First-principles data

Task: estimate the r2SCAN+rVV10 result for the (100) facet of half-Heusler AuBiCa.
Answer: specific surface energy 0.82 J/m^2